DFT results

We ran r2SCAN+rVV10 on tetragonal (P42/nmc) ZrO2 with Ge on 6.25% of the cation sites and Sn on 6.25% of the cation sites (stress-free, one quasi-random Zr28Ge2Sn2O64 cell) (remark: the cell is held, and may deform if free) and found that its average Born effective charge of Ge is 3.91 e, its average Born effective charge of Zr is 5.40 e, its average Born effective charge of Sn is 4.54 e and its average Born effective charge of O is -2.63 e.